Calculated properties

1. sapphire (aluminum(III) oxide), Pd_Al defect, charge -1, spin 1, about C3 symmetry, nucleus: Al with 6 O at 1.84 to 2.01 Å, 2.8 Å from the atom with the most spin, mean of 3 alike: HSE06 ²⁷Al quadrupolar coupling constant -1.69 MHz, asymmetry parameter of the electric-field-gradient (EFG) tensor 0.59, Voronoi spin population of the atom -0.003 electrons, s-projected spin magnetization within the atom's PAW sphere -0.001 electrons, p-orbital spin population in the atom's PAW sphere -0.001 electrons, d-orbital spin population in the atom's PAW sphere -0.001 electrons